Simulation summary

compound; case; theory; remark; transition-state level on the energy profile, with the gas-phase reactant as zero [eV]
reaction Mo(CH2CHCH2)Cp(CO)2* → Mo(CH2CHCH2)(CO)2* + (Cp)* on Mo(321) precovered with 10.8 NH per nm²; A = 1.67 nm²; RPBE//rev-vdW-DF2; "the path may rise further; only an estimate, as no saddle converged"; 3.04
the reaction CH3CH(CH3)OH* → CH3C(CH3)OH* + H* on Rh(111) precovered with 9.9 F per nm²; 1.01 nm² cell; RPBE//rev-vdW-DF2; "the barrier may be too high, as the path starts above the reactants' lowest state; any barrier to entering the layer is left out; only an estimate, as no saddle converged"; 1.24
CH3CH2I(ads) → CH3CHI(ads) + H(ads) on Ir(111) with 1.9 nm⁻² of preadsorbed hexafluoroacetylacetonate; 1.61 nm² cell, hfac: hexafluoroacetylacetonate; optB88-vdW//rev-vdW-DF2; "the same calculation in rev-vdW-DF2 missed its lab check on clean surfaces' barriers; any barrier to entering the layer is left out"; -0.49